Calculated properties

Calculations on LuO(IO3) (C2/m) with HSE06 yield a formation enthalpy of -1.65 eV per atom.